DFT results

| compound | system | functional | remark | result |
|---|---|---|---|---|
| In-Zn-O in the amorphous phase (In:Zn at. ratio 1:1) | O atom (bonded to 4 In; 2.86 Å from the defect) at interstitial H (charge +1; as a hydroxyl; nearest metals Zn at 2.2 Å, In at 2.6 Å, In at 2.7 Å, In at 2.7 Å and In at 2.9 Å) | LAK on r2SCAN geometries | such values missed their lab check; a learned potential made the glass | ¹⁷O C_Q -2.42 MHz |
| amorphous SiO2 on amorphous InGaZnO4 | O atom (bonded to 1 H at 0.96 Å, 1 Zn at 2.11 Å and 2 In at 2.16 to 2.25 Å; bonded to the added H; 2.1 Å into the amorphous InGaZnO4 from the interface) at a Ga vacancy with added 3 H (charge 0; 3.0 Å into the amorphous InGaZnO4 from the interface) in a stack | PBEsol ΔSCF on HSE06 geometries | atoms' shifts narrowly missed their lab check; one small model of the interface; includes a wider rearrangement of the stack; an unsure alignment; atoms move off their sites | core-level shift (CLS) of O 1s from its mean binding energy inside the pristine (defect-free) amorphous InGaZnO4 1.58 eV; initial-state O 1s CLS vs. the mean line of the defect-free a-InGaZnO4 interior 0.77 eV; final-state relaxation component of the oxygen 1s photoemission shift from the average line inside the amorphous InGaZnO4 before the defect is introduced 0.81 eV |
| monoclinic hafnia | strontium–nitrogen defect pair (Sr_Hf–N_O), charge +2, spin 1/2, on the O site with 3 Hf at a mean 2.08 Å, about C1 symmetry, nucleus: Hf with 7 O at 2.02 to 2.24 Å and 1 N at 2.56 Å, 2.56 Å from the atom with the most spin | r2SCAN on HSE06 geometries | - | integrated spin magnetization in the atom's Voronoi volume 0.002 electrons |
| initially bare Mo(100), then modified (added F: 2.5 per nm²) | recoil ejection of MoF from the surface, kick along the outward normal to the group MoF as a whole with ligands that it shared with its neighbours, which has 9 Mo-Mo and 1 F-Mo bonds to the surface and whose Mo lies 1.67 Å below the highest atom, 0.79 nm² cell at 0 K, one trajectory after a recoil of 7.908 eV | r2SCAN molecular dynamics | - | potential energy gained by the system at time 15.34 fs 1.31 eV; potential energy gained by the system at time 31.86 fs 2.80 eV; potential energy gained by the system at time 50.37 fs 3.94 eV; potential energy gained by the system at time 73.57 fs 4.93 eV; potential energy gained by the system at time 96.45 fs 5.48 eV; potential energy gained by the system at time 128.17 fs 6.02 eV |
| reaction Al(CH3)2(Cp)* → Al(CH3)(Cp)* + CH3* on Al-terminated NiAl(100) | - | rev-vdW-DF2 | - | Al-C separation at the saddle point for the dissociating bond 3.47 Å; transition-state imaginary-mode wavenumber with immobile slab atoms, sign dropped 212 cm⁻¹; change in forward activation energy on including zero-point energy -0.04 eV |
| fluorinated MgO(111), with 13.1 bridging F per nm² | recoil ejection of Mg from the surface, kick along the outward normal to Mg, 3 Mg-O and 3 Mg-F bonds to the surface, 0.96 Å below the highest atom, 0.91 nm² cell at 0 K | PBEsol on r2SCAN geometries | not checked against measurements | unrelaxed removal energy of neutral Mg (all atoms fixed) 11.94 eV |
| a bilayer of GaSe-type Ga2SeTe (Te-Ga-Ga-Se from the bottom) on ZrSe2 in AbC CaaC stacking | sites lettered from the bottom, anions in capitals, strained to a common lattice | rev-vdW-DF2 | not checked against measurements; rough, as the gap is nearly or fully closed; sensitive to the choice of valence shells | energy relative to AbC AbbA stacking 86.05 meV per unit cell; vertical separation between the closest atomic planes of neighboring layers 3.828 Å |
| amorphous 1:4:1 indium-gallium-zinc oxide | O atom (neighbours Ga at 1.90 Å (which has 4 O), Ga at 1.92 Å (4 O), In at 2.08 Å (4 O); 2.44 Å from the defect) at an O vacancy (charge 0; the missing O was bonded to 3 Ga; nearest metals Ga at 1.4 Å, Ga at 1.7 Å, Ga at 2.0 Å, Ga at 3.3 Å and Ga at 3.7 Å), 1 eV broadening applied, energy calibrant: measured ZnO peak | LAK with a full core hole on r2SCAN geometries | such values missed their lab check; a learned potential made the glass; includes a lasting rearrangement of the glass | oxygen K-edge XAS onset (0.25 Mb cross-section threshold) 532.47 eV; centroid energy of the O K-edge absorption spectrum between 528 and 548 eV 538.38 eV; energy position of peak 1 of 4 in the O K-edge X-ray absorption near-edge structure 533.7 eV; energy position of oxygen K-edge XANES peak 2 of 4 535.4 eV; hν at O K-edge XAS peak 3 of 4 537.2 eV; O K-edge XAS peak position (4th of 4 peaks) 544.4 eV |
| aqueous Si-O scission with HF2⁻ as the etching species (Si(OH)3-OSi(OSiH3)3 cluster for SiO2) | 3 additional explicit H₂O, etchant at 1 mol L⁻¹, associative reaction path | ωB97M-V/SMD//B3LYP-D4 | this method missed its lab check | relative electronic energy of the product complex (separated reactants set to zero) -68.2 kJ/mol |
| gas-phase protolysis YCp3 + N2H4 → Y(NH2NH)Cp2 + CpH | - | PW6B95-D3(BJ)//ωB97X-D3(BJ) | the same calculation in ωB97M-V missed its lab check on activation energies; the saddle lies below the separated products | H(TS) − H(separated reactants) at 298 K on the singlet (S = 0) surface 52.1 kJ/mol |
| a single Ta adatom on Fe(100) | - | r2SCAN+rVV10 | this method missed its lab check on barriers | lowest-barrier direction's hop activation energy 0.616 eV; E_a for exchange with a surface atom 0.782 eV |
| unsupported (101) nanosheet comprising 6 cationic layers of t-HfO2 (P42/nmc) | a × b × c = 3.6 × 3.6 × 5.2 Å for indexing, unterminated, 1 Ti_Hf in a 45 Å² surface cell, dopants in the surface-most cation layer | r2SCAN+rVV10 | not checked against measurements; includes the doped film's leaving its phase | mean doping-induced bond-vector change in cation layer 1 from the dopant-side face 0.56 Å; mean doping-induced bond-vector change in cation layer 2 from the dopant-side face 0.48 Å; mean doping-induced bond-vector change in cation layer 3 from the dopant-side face 0.48 Å; mean doping-induced bond-vector change in cation layer 4 from the dopant-side face 0.49 Å; mean doping-induced bond-vector change in cation layer 5 from the dopant-side face 0.50 Å; mean doping-induced bond-vector change in cation layer 6 from the dopant-side face 0.48 Å |